Calculated properties

the gas-phase abstraction reaction of SiCl(CH₃)₃ with SiCl₃ to give Si(CH₃)₃ and SiCl₄ was studied in transition-state theory with Eckart tunneling on r2SCAN-D4//ωB97X-D3(BJ), where its log10 k_HPL at 100 °C (k in cm³/molecule/s) equals -26.8, its log10 k_HPL at 200 °C (k in cm³/molecule/s) equals -24.2, its log10 k_HPL at 300 °C (k in cm³/molecule/s) equals -22.6 and its log10 k_HPL at 400 °C (k in cm³/molecule/s) equals -21.4.
Within ωB97M-V/C-PCM//B3LYP-D4, the aqueous oxidation of the Si-Si bond of SiH(OSiH3)2-SiH3 (a cluster model of silicon's native oxide) by H2SO5 (3 further explicit waters, etchant at 1 mol/L, its parts already together, one-step oxidation) (remark: this method missed its lab check) is found to have a reactant-complex free energy at 25 °C, referenced to the free reactants of 32.1 kJ mol⁻¹, a transition-state Gibbs free energy relative to separated reactants, formation of 2 Si-O bonds with Si-Si and O-O cleavage and 2 H transfers at 25 °C of 102.4 kJ mol⁻¹ and a product-complex free energy at 25 °C, referenced to the free reactants of -526.4 kJ mol⁻¹.
Within r2SCAN+rVV10//rev-vdW-DF2, C adatom on Ir(211) precovered with 9.1 CO per nm² (lateral cell area: 1.09 nm²) (remark: the same calculation in rev-vdW-DF2 missed its lab check on clean surfaces) is found to have a formation energy relative to CH₄(g) and H₂(g) of 1.77 eV and an E_ads − E_ads(clean surface), positive if weaker of 0.49 eV.
one HF molecule on defect-free suspended single-layer InSe was studied in r2SCAN+rVV10 (remark: r2SCAN+rVV10 missed its lab check on the few such cases measured; bonds of the sheet break open; the molecule splits and forms again on the way), where its transition-state energy E_TS for crossing the membrane, relative to the free gas equals 1.43 eV and its permeation barrier from the physisorbed state equals 1.60 eV.
Vanadium (V, which isn't a vacancy) on Zn's site in wurtzite ZnO in P63mc (net spin 0 μB at charge +3 and 1 μB at charge +2) was studied in HISS (remark: such barriers missed their lab check, and real ones can be far lower), where its Marcus barrier height for electron trapping at the defect with charge +3 equals 0.43 eV, its height of the crossing point above the initial-state minimum in the configuration coordinate diagram, hole capture at q = +2 equals 0.06 eV and its hole capture barrier from Marcus theory (initial charge state +2) equals 0.06 eV.
Within RPBE on r2SCAN geometries, Hf_Ta in a-Ta₄₀W₃₅Si₂₅ (mean across local environments, one per site) (remark: not checked against measurements; a learned potential made the glass; only 2 sites gave a value) is found to have an E_sub (vs. bulk Hf and bulk Ta) of -0.03 eV.
Within rev-vdW-DF2, the band of the Hf-O stretch of O bonded to C and Hf (mixed with the O-C stretch of CH3 bonded to O; one mode per cell) at the reacting site after the step O-H* + O-Hf(OMe)3* → (O)2Hf(OMe)2* + MeOH (earlier: Hf(OMe)4 monomer binds at O-H and loses OMe as MeOH) on amorphous SiO₂ with 4.1 OH/nm² (A_cell = 1.5 nm²) (remark: such values missed their lab check in r2SCAN+rVV10; one small patch, and a learned potential made the glass; the product may have lower forms) is found to have a harmonic vibrational frequency of 522 cm⁻¹.
Within r2SCAN+rVV10, an N atom (in C8H23N2Si; bonded to 2 C and Si) of reacted SiH2(NEt2)2 (turned into C8H23N2Si (with H from the slab, on Ru)) on Ru(0001), with a full layer of H in fcc hollows (coverage 0.63 per nm²) (remark: other products may be lower) is found to have a smallest bond length d(N–C) of 1.46 Å, a longest N-C bond distance of 1.47 Å, a bonded N–Si distance of 1.72 Å and a height z (z = 0 at the top heavy atom of the adsorbate-free surface) of 3.4 Å.
A substitutional Ta impurity at the Al site (Ta_Al) in cubic PtAl₂ in Fm-3m, cubic (element-rich limits at μ_i = μ_i(pure element) or where a vacancy formation energy reaches zero, other compounds neglected) was studied in RPBE on r2SCAN geometries (remark: not checked against measurements), where its defect formation energy of dissolved Ta, Pt-rich chemical potentials, bulk Ta reference equals 0.07 eV and its defect formation energy of dissolved Ta, Al-rich chemical potentials, bulk Ta reference equals 1.39 eV.
Within rev-vdW-DF2, the AlCl₃* → AlCl₂* + Cl* step on Al-terminated RuAl(100) at an acetylacetonate (acac) precoverage of 2.5 nm⁻² (1.61 nm² cell, acac: acetylacetonate) (remark: the saddle has no imaginary mode on a rigid slab) is found to have an Al-Cl bond length in the transition state (breaking bond) of 4.28 Å, a net atomic Bader charges summed over the adsorbate in the transition state of -0.06 e and a ΔZPE‡ (forward) of 0.00 eV.
Within HSE06 on r2SCAN geometries, an H atom (neighbours Zn at 1.68 Å (which has 4 O), Zn at 1.80 Å (3 O); nearest O at 2.28 and 2.40 Å; H at 1.286 Å) at two interstitial H from a split H2 (charge 0; as one H on metal and a hydroxyl; the metals nearest to either H are Zn at 1.7 Å, Zn at 1.8 Å, Ga at 2.3 Å, Zn at 2.5 Å and In at 2.7 Å) in a-In–Ga–Zn–O with cation ratio In:Ga:Zn = 1:3:6 (remark: such values missed their lab check, which had only other elements; a learned potential made the glass; the sign means little, as η is near 1) is found to have a ²H quadrupole coupling C_Q (eQV_zz/h) of -0.050 MHz and an asymmetry parameter of the nuclear quadrupole interaction of 0.89.
Interstitial H next to interstitial H in BN in F-43m (charge +1, spin 1/2, about C3v symmetry, nucleus: B with 4 N at 1.51 to 1.61 Å and 1 H at 1.57 Å, 1.57 Å from the atom with the most spin, mean of 3 alike) was studied in PBEsol on HSE06 geometries (remark: this charge is never the stable one), where its isotropic component of the boron-11 hyperfine interaction equals 32.6 MHz, its dipolar hyperfine coupling T of ¹¹B (A∥ = a_iso + 2T) equals 1.38 MHz, its nuclear quadrupole coupling constant of ¹¹B equals -0.67 MHz and its Voronoi atomic spin population ρ equals 0.012 electrons.
A substitutional Fe impurity at the Ga site (Fe_Ga) in zinc-blende GaSb in F-43m, cubic (defect conc. 1E20/cm3, q = -1, 4 unpaired e⁻, excl. free-carrier scattering) was studied in r2SCAN + T-matrix and Boltzmann transport (remark: this method missed its lab check on dopants that give free carriers; the defect's scattering is probably a little low; leaves out scattering by the defect's spin or reorientation), where its mean defect scattering rate of 0.5 THz phonons equals 0.10 ns⁻¹, its mean defect scattering rate of 1 THz phonons equals 2.5 ns⁻¹, its mean defect scattering rate of 1.5 THz phonons equals 22 ns⁻¹, its mean defect scattering rate of 2 THz phonons equals 26 ns⁻¹ and its mean defect scattering rate of 3 THz phonons equals 2.6 ns⁻¹.
the dissociation of adsorbed H₂ into 2 adsorbed H on Al/Ir-terminated IrAl(110) precovered with Cl at 8.8 atoms/nm² (lateral cell area: 1.02 nm²) was studied in RPBE//rev-vdW-DF2 (remark: the barrier may be too low, as DFT didn't follow the whole path; the clean surface's value is doubtful; it binds differently on the clean surface), where its transition-state destabilisation relative to the clean surface, both energies referenced to the gas (positive = less stable) equals 1.81 eV.
A Zn atom (bonded to 4 O; 3.26 Å from the defect) at interstitial H (charge +1; as a hydroxyl; nearest metals Zn at 2.5 Å, In at 2.6 Å, In at 2.7 Å, Zn at 2.9 Å and In at 3.1 Å) in a-In–Ga–Zn–O with cation ratio In:Ga:Zn = 2:1:2 was studied in LAK on r2SCAN geometries (remark: such values missed their lab check; a learned potential made the glass), where its C_Q (e²qQ/h) of ⁶⁷Zn equals -25.3 MHz.
A substitutional F impurity at the N site neighboring a substitutional Ca impurity at the Ga site (F_N–Ca_Ga) in wurtzite GaN (charge 0, spin 1/2, about C1 symmetry, nucleus: Ga with 4 N at 1.93 to 1.95 Å, 3.12 Å from the atom with the most spin) was studied in HSE06 (remark: this charge is never the stable one; the isotropic part lacks core polarization), where its Fermi contact term for ⁶⁹Ga equals 88.3 MHz and its ⁶⁹Ga anisotropic hyperfine parameter b (A∥ = a + 2b) equals 4.11 MHz.
Within HSE06 on r2SCAN geometries, rhodium interstitial in amorphous La₂O₃ (charge state +1, averaged over cells) (remark: not checked against measurements; a learned potential made the glass; a lower path may be missing; the glass settles at the lowest site, which raises the barrier; an electronic state is unsure) is found to have an energy barrier to migrate 10 Å from the most stable site of 2.84 eV.
the gas-phase formation of Ir(SiCl₃)(CO)₃ and SiCl₄ from IrCl(CO)₃ and Si₂Cl₆ by silylation was studied in transition-state theory with Eckart tunneling on PBE0-D3(BJ)//ωB97X-D3(BJ) (remark: not checked against measurements), where its log10 k_HPL at 100 °C (k in cm³/molecule/s) equals -30.4, its log10 k_HPL at 200 °C (k in cm³/molecule/s) equals -27.3, its log10 k_HPL at 300 °C (k in cm³/molecule/s) equals -25.3 and its log10 k_HPL at 400 °C (k in cm³/molecule/s) equals -23.8.
Within r2SCAN-D4/SMD//B3LYP-D4, the aqueous cleavage of the Si-N bond of SiF3-N(CH3)2 (a cluster model of SiCN) by H3PO4 (3 further explicit waters, etchant at 1 mol/L, an alternative to the lowest path found, associative path) (remark: this method missed its lab check; ωB97M-V's Si-N barriers are far below those from measured etch rates) is found to have a Gibbs free energy barrier at 25 °C (largest rise from the reactants or any preceding minimum) of 74.1 kJ mol⁻¹.
An In atom (bonded to 6 O; to 5 O without the defect; 3.72 Å from the defect) at an O vacancy (charge +2; the missing O was bonded to 3 In and 1 Ga; nearest metals In at 2.4 Å, In at 2.5 Å, Ga at 2.6 Å, In at 2.8 Å and Zn at 3.4 Å) in amorphous In-Ga-Zn oxide (In:Ga:Zn = 5:1:6) was studied in LAK on r2SCAN geometries (remark: such values missed their lab check, which had only other elements; a learned potential made the glass), where its C_Q (e²qQ/h) of ¹¹⁵In equals 257 MHz.
Within LAK with a full core hole on r2SCAN geometries, an O atom (neighbours Ga at 1.87 Å (which has 4 O), Zn at 2.02 Å (4 O), Ga at 2.15 Å (5 O), Zn at 2.20 Å (4 O)) in amorphous In-Ga-Zn oxide (In:Ga:Zn = 1:4:1) (defect-free, quenched sample 4, 1 eV broadening, energy scale calibrated to ZnO's measured peak) (remark: such values missed their lab check; a learned potential made the glass) is found to have a photon energy at which the O K-edge absorption cross section first reaches 0.25 Mb of 532.10 eV, an absorption-weighted mean photon energy ⟨E⟩ at the O K edge from 528 to 548 eV of 538.40 eV, a position of the 1st of 3 absorption peaks at the O K edge of 534.2 eV, a photon energy of O K-edge absorption peak 2 of 3 of 539.8 eV and an O K-edge absorption peak energy (3rd of 3 peaks) of 544.7 eV.
Within G0W0@ωB97X-D3(BJ)//ωB97X-D3(BJ), gaseous InI2 (name: indium diiodide) (remark: not checked against measurements) is found to have an electron binding energy of occupied level 1, numbered downward from the highest with degenerate levels taken together of 8.3 eV, an electron binding energy of occupied level 2, numbered downward from the highest with degenerate levels taken together of 9.7 eV, an electron binding energy of occupied level 3, numbered downward from the highest with degenerate levels taken together of 9.9 eV, an electron binding energy of occupied level 4, numbered downward from the highest with degenerate levels taken together of 10.1 eV, an electron binding energy of occupied level 5, numbered downward from the highest with degenerate levels taken together of 10.3 eV and an electron binding energy of occupied level 6, numbered downward from the highest with degenerate levels taken together of 10.5 eV.
An ordered monolayer of the carboxylic acid C13H23F3O2 (R-COOH → RCOO* + ½ H2, R = 12,12,12-trifluorododecyl) on clean Ni(111) (grafting density 4.81 molecules/nm², 1 per simulation cell) was studied in r2SCAN+rVV10 on rev-vdW-DF2 geometries (remark: not checked against measurements; uncertain by about 0.2 μB), where its FM slab spin moment difference, coated minus uncoated equals 0.0 μB per molecule.
a Si dangling bond (backed by three O) near the interface of SiO2 on Si0.75Ge0.25(110) strained to Si (4.3 Å into the amorphous SiO2 from interface 2, total charge 0, reaction: Si-H + H′2 → Si-H′ + HH′) was studied in r2SCAN (remark: one path at one site in one model; only H's modes are counted; the same calculation in HSE06 missed its lab check), where its vibrational zero-point term in the forward activation barrier for ¹H equals 0.019 eV, its ZPE correction to the forward barrier (D) equals 0.013 eV, its ZPE correction to the reverse activation energy (H) equals 0.016 eV, its ΔE_ZPE,rev (D) equals 0.011 eV, its zero-point energy correction to the reaction energy, with hydrogen equals 0.003 eV and its ZPE(final state) − ZPE(initial state), D isotope equals 0.002 eV.
Within DD-PBE0 on HSE06 geometries, an Y substitutional (Y_C) in cubic diamond (C) (charge 0, spin 1/2, about Cs symmetry, nucleus: C with 4 C at 1.50 to 1.56 Å, 2.16 Å from the atom with the most spin, mean of 2 alike) is found to have an A_iso(¹³C) of 8.42 MHz, a dipolar ¹³C hyperfine coupling constant T (A∥ = a_iso + 2T) of 1.52 MHz and a Voronoi atomic spin population ρ of 0.010 electrons.
Within RPBE, Al substituting for Si at the (101) twin boundary in MnP-type NiSi (0.99 solute atoms per nm²) (remark: not checked against measurements; a lower structure may exist) is found to have a segregation energy relative to the equivalent site in bulk NiSi (negative if bound), most stable site of -0.13 eV.
the reaction HI* + O* → OH* + I* on Si-terminated ZrSi2(021) (axes c < a < b) was studied in optB88-vdW//rev-vdW-DF2 (remark: the same calculation in rev-vdW-DF2 missed its lab check), where its energy barrier measured from the isolated adsorbed reactants equals 0.25 eV.
The added Ni atom (originally bonded to 4 Cl) carrying 1 C2H5 (the surface has 1 Cl fewer) on NiCl₂ (10-14) with one NiCl₂ unit added (A = 1.44 nm² per surface cell) was studied in r2SCAN+rVV10, where its Bader charge of the Ni atom equals 0.64 e, its total ligand charge by Bader partitioning equals 0.04 e, its outward displacement of the Ni atom equals 0.51 Å, its shortest Ni–surface bond length equals 2.14 Å and its CN of Ni to the surface (remaining bonds, excluding ligands) equals 2.
The reaction SbH3(g) → SbH2* + H* (dissociative adsorption; SbH2 goes to the Ga atom and H to the As atom) at two bonded surface atoms (bare Ga and bare As) on clean (110) surface of GaAs (lateral cell area of 1.35 nm²) was studied in rev-vdW-DF2//r2SCAN+rVV10 (remark: r2SCAN+rVV10 missed its lab check on barriers), where its activation energy from the adsorbed state equals 0.87 eV, its ΔE_TS with reactants at infinite separation as reference equals 0.35 eV and its barrier for the reverse reaction equals 0.66 eV.
Within HSE06 on r2SCAN geometries, a Ga atom (bonded to 4 O at 1.80 to 1.88 Å) (the lower in coupling of 2 such) in amorphous In-Ga oxide (In:Ga = 1:5) (defect-free, quenched sample 4) (remark: such values missed their lab check; a learned potential made the glass) is found to have a C_Q (e²qQ/h) of ⁷¹Ga of 14.5 MHz.
Within PBEsol ΔSCF on r2SCAN+rVV10 geometries, an F atom (in F4Mo; bonded to Mo; F-Mo 1.83 Å; one of 2 alike) of reacted MoF6 (split into F3Mo (on N) and 3 × F (on Si)) on adsorbate-free β-Si₃N₄(0001) (0.67 nm⁻² coverage) (remark: its lab check passed, but had no case like this; the surface is metastable, as it has a lower form; other products may be lower; less sure, as electrons probably drifted into a level that the hole pulls down) is found to have a binding energy E_b of the fluorine 1s level with respect to the vacuum level of the surface without adsorbates (calibrated to one measured line) of 691.12 eV.
Within transition-state theory on r2SCAN+rVV10, a single In adatom at a close-packed step on vicinal Au(100) (remark: this method missed its lab check on barriers) is found to have a hop-over (roll-over) step-descent rate per path at 25 °C of 2500 s⁻¹, a hop-over (roll-over) step-descent rate per path at 100 °C of 160000 s⁻¹, a hop-over (roll-over) step-descent rate per path at 250 °C of 1.8e+07 s⁻¹ and a hop-over (roll-over) step-descent rate per path at 400 °C of 2.6e+08 s⁻¹.